crystal & space group & system & theory & calculated smallest direct gap [eV] & hole mass (harmonic mean over directions) [m_e] & observed \\
\hline
Tl2GeSe3 & P-1 & -1.5% biaxial strain in the (001) plane & HSE06 & 1.936 & 0.594 & unstrained Tl2GeSe3 (triclinic, P-1): band gap = 1.7 eV \\